First-principles data

We ran r2SCAN+U shifted to the HSE06 gap on Fe1 O8 Rh3 Zn2 (#166) and found that its n(0) is 2.40, its electronic part of the relative permittivity (εel) is 5.74, its real part of the complex refractive index at 589 nm is 2.54, its long-wavelength refractive-index anisotropy is 0.024, its birefringence (λ = 589 nm) is 0.006 and its Abbe's number is 11.
We ran r2SCAN on Mg9 Sr1 Y2 (#166) and found that its ⟨V_Bader⟩(Sr) is 23.5 Å^3, its ⟨V_Bader⟩(Y) is 24.1 Å^3 and its ⟨V_Bader⟩(Mg) is 26.6 Å^3.
When Sn-119 Mossbauer data on La3 Ni1 Sn7 (#38) is calculated with r2SCAN, the average Mössbauer isomer shift (IS) referenced to CaSnO3 or SnO2 is 2.20 mm/s.
When Ca3Ga4Si2 (C2/m) is calculated with r2SCAN, the B0 is 60 GPa.